Computed values

rhombohedral digallium trisulfide (R-3m) | HSE06 with spin-orbit coupling where it matters, averaged at 300 K, over all directions | mean hole mass in HSE06: 0.77 mₑ